{"compound": "clean (100) surface of TiN", "system": "MoCl5 adsorbed on a full inhibitor layer of p-toluidine (bound by toluidine → C7H8N* + ½ H2; 5.6 per nm²), less one molecule per cell,, supercell area of 1.78 nm²", "method": "r²SCAN+rVV10", "remark": "the adsorbed precursor is ionized, so this holds only at about one per cell", "shortest Cl–H distance between the molecule and an inhibitor (Cl in the molecule, H in the inhibitor) [Å]": 2.67, "height of the precursor Mo atom above the topmost heavy atom of the undisturbed layer [Å]": 2.4, "Bader net charge of the adsorbate [e]": -0.72}
{"compound": "bare Cu(111)", "system": "reaction HfCpCl3 → Hf(C5H5)Cl2* + Cl* (HfCpCl3 = trichloro(cyclopentadienyl)hafnium) at a full inhibitor layer of acetic acid (bound by AcOH → C2H3O2* + ½ H2; 6.7 per nm²), less one molecule per cell,, 1.48 nm² cell", "method": "r²SCAN+rVV10", "remark": "not checked against measurements; the inhibitors move aside, over an unknown barrier", "reaction energy with the products still adsorbed, referenced to the separated reactants [eV]": -0.90}
{"compound": "amorphous HfO2 with 6.7 OH per 100 Å² of surface", "system": "reaction O-[C3H7Cl2Si]* + HfCl4 → O-HfCl3* + [C3H7Cl2Si]Cl* at a full inhibitor layer of trichloro(propyl)silane (bound by Si(nPr)Cl3 + H* → SiC3H7Cl2* + HCl; 2.5 per nm²), less one molecule per cell,, supercell area of 1.19 nm²", "method": "optB88-vdW//r²SCAN+rVV10", "remark": "not checked against measurements; an unconfirmed saddle; one patch of a glass that a learned potential made", "transition-state energy referenced to the reactants at infinite separation [eV]": -0.49, "activation barrier from the adsorbed state [eV]": 1.31}
{"compound": "bare W(110)", "system": "reaction WF6 → WF5* + F* at a full inhibitor layer of aniline (bound by aniline → C6H6N* + ½ H2; 2.7 per nm²), 1.48 nm² cell", "method": "rev-vdW-DF2//r²SCAN+rVV10", "remark": "not checked against measurements; the inhibitors move aside, over an unknown barrier", "reaction energy with the products still adsorbed, referenced to the separated reactants [eV]": -0.69}
{"compound": "clean (0001) surface of ruthenium", "system": "reaction [C6H12BO2]* + Ru(tmm)(CO)3 → [C6H12BO2]Ru(tmm)(CO)2* + CO (Ru(tmm)(CO)3 = tricarbonyl(trimethylenemethane)ruthenium) at a full inhibitor layer of pinacolborane (bound by HBpin → BC6H12O2* + ½ H2; 2.5 per nm²), lateral cell area 1.57 nm², under 10 Pa of gas", "method": "transition-state theory on rev-vdW-DF2//r²SCAN+rVV10", "remark": "not checked against measurements; a structure isn't fully relaxed; from a constrained structure, not a true saddle; with estimated vibrations", "log10[k(250 °C)/s⁻¹] for the adsorbed precursor state reacting": -19.6}
{"compound": "amorphous SiO2 surface with an OH density of 4.1 nm⁻² and chemisorbed O-Co(C5H5)* formed when cobaltocene reacts at O-H* and releases CpH", "system": "reaction Co(C5H5)* + H2 → CoH(C5H5)* + H* (with that H on an atom that held the fragment), supercell area of 1.45 nm²", "method": "r²SCAN+rVV10", "remark": "an unconfirmed saddle; one patch of a glass that a learned potential made; the precursor's own reaction is doubtful; the slab has a lower form", "Bader charge on the reacting O atom in the transition state [e]": -1.45, "Bader charge on the reacting Co atom in the transition state [e]": 0.74}
{"compound": "clean (111) surface of iridium", "system": "bis(ethylcyclopentadienyl)ruthenium adsorbed on a full inhibitor layer of aniline (bound by aniline → aniline*; 1.3 per nm²), supercell area of 1.59 nm²", "method": "optB88-vdW//r²SCAN+rVV10", "remark": "not checked against measurements", "molecular adsorption energy, E(surface + molecule) − E(surface) − E(molecule) [eV]": -1.38}
{"compound": "fully OH-covered 4H-SiC(0001) with one OH on each top Si site", "system": "(1-ethyl-1,4-cyclohexadiene)(ethylbenzene)ruthenium adsorbed, lateral cell area 0.98 nm², under 10 Pa of gas", "method": "transition-state theory on rev-vdW-DF2//r²SCAN+rVV10", "remark": "not checked against measurements; crowded by its periodic images; on the hexagonally stacked one of this polytype's two terraces", "log₁₀ of the equilibrium fractional surface coverage of the undissociated molecule at 250 °C, reactions excluded": -7.6}